rev-vdW-DF2 run on bare (111)-oriented gold surface, ordered monolayer of the phosphonic acid C11H25O3P (R-PO(OH)2 → RPO3H* + ½ H2, R = undecyl), surface density 3.43 molecules per nm², 1 in each cell (remark: this kind of calculation missed its lab check; such tilts were far too large; without the herringbone reconstruction) finished: tilt of the tails from the surface normal = 53 degrees
rev-vdW-DF2 run on bare (111)-oriented iridium surface, ordered monolayer of the carboxylic acid C12H24O2 (R-COOH → RCOO* + ½ H2, R = undecyl), surface density 3.93 molecules per nm², 1 in each cell (remark: this kind of calculation missed its lab check; such tilts were far too large) finished: tilt of the tails from the surface normal = 48 degrees
rev-vdW-DF2 run on bare (111)-oriented silver surface, ordered monolayer of the phosphonic acid C6H7O3P (R-PO(OH)2 → RPO3* + H2, R = phenyl), surface density 3.47 molecules per nm², 1 in each cell (remark: this kind of calculation missed its lab check; such tilts were far too large) finished: tilt of the tails from the surface normal = 5 degrees
rev-vdW-DF2 run on uncovered (101̄0) surface of hexagonal wurtzite-type ZnO, ordered monolayer of the phosphonic acid C6H7O3P (R-PO(OH)2 → RPO3H* + H*, R = phenyl, H* on a surface anion), surface density 2.98 molecules per nm², 1 in each cell (remark: this kind of calculation missed its lab check; such tilts were far too large) finished: tilt of the tails from the surface normal = 18 degrees
rev-vdW-DF2 run on bare α-Al₂O₃(11̄02) slab, ordered monolayer of the carboxylic acid C13H26O2 (R-COOH → RCOO* + H*, R = dodecyl, H* on a surface anion), surface density 4.11 molecules per nm², 1 in each cell (remark: this kind of calculation missed its lab check; such tilts were far too large) finished: tilt of the tails from the surface normal = 46 degrees
rev-vdW-DF2 run on bare (111)-oriented nickel surface, ordered monolayer of the amine C10H6F17N (R-NH2 → RNH2*, R = 1H,1H,2H,2H-perfluorodecyl), surface density 2.75 molecules per nm², 1 in each cell (remark: this kind of calculation missed its lab check; such tilts were far too large) finished: tilt of the tails from the surface normal = 47 degrees
rev-vdW-DF2 run on bare (111)-oriented rhodium surface, ordered monolayer of the thiol C6H5F9S (R-SH → RS* + ½ H2, R = 1H,1H,2H,2H-perfluorohexyl), surface density 2.3 molecules per nm², 1 in each cell (remark: this kind of calculation missed its lab check; such tilts were far too large) finished: tilt of the tails from the surface normal = 58 degrees
rev-vdW-DF2 run on clean (001) surface of monoclinic WO₃, ordered monolayer of the phosphonic acid C6H2F5O3P (R-PO(OH)2 → RPO3H* + H*, R = pentafluorophenyl, H* on a surface anion), surface density 1.84 molecules per nm², 1 in each cell (remark: this kind of calculation missed its lab check; such tilts were far too large; protons moved, so the layer isn't quite the equation's product) finished: tilt of the tails from the surface normal = 57 degrees
rev-vdW-DF2 run on pristine tetragonal W₂N (001), isostructural with β-Mo₂N, ordered monolayer of the amine C18H39N (R-NH2 → RNH2*, R = octadecyl), surface density 5.46 molecules per nm², 1 in each cell (remark: this kind of calculation missed its lab check; such tilts were far too large) finished: tilt of the tails from the surface normal = 23 degrees
rev-vdW-DF2 run on bare Al(111), ordered monolayer of the phosphonic acid C6H2F5O3P (R-PO(OH)2 → RPO3H* + ½ H2, R = pentafluorophenyl), 2.9 molecules per nm², 1 per cell (remark: this kind of calculation missed its lab check; such tilts were far too large) finished: tilt of the tails from the surface normal = 41 degrees
rev-vdW-DF2 run on bare Re(0001), ordered monolayer of the amine C8H19N (R-NH2 → RNH2*, R = octyl), 5.08 molecules per nm², 1 per cell (remark: this kind of calculation missed its lab check; such tilts were far too large) finished: tilt of the tails from the surface normal = 29 degrees
rev-vdW-DF2 run on bare (110)-oriented copper surface, ordered monolayer of the carboxylic acid C7H6O2 (R-COOH → RCOO* + ½ H2, R = phenyl), surface density 3.72 molecules per nm², 1 in each cell (remark: this kind of calculation missed its lab check; such tilts were far too large) finished: tilt of the tails from the surface normal = 24 degrees
rev-vdW-DF2 run on bare rutile TiO₂(110), ordered monolayer of the sulfonic acid C12H26O3S (R-SO3H → RSO3* + H*, R = dodecyl, H* on a surface anion), surface density 2.61 molecules per nm², 1 in each cell (remark: this kind of calculation missed its lab check; sensitive to the slab's thickness; such tilts were far too large) finished: tilt of the tails from the surface normal = 62 degrees